DFT results

C₁₈H₁₂N₄ (P-1, triclinic), at p = 2 GPa
functional: r²SCAN+D3(BJ)-ATM
electron effective mass: 0.78 m_e

GeHgLi₂S₂Se₂ (Fmm2, orthorhombic)
functional: DFT-r2SCAN
electron effective mass: 0.19 m_e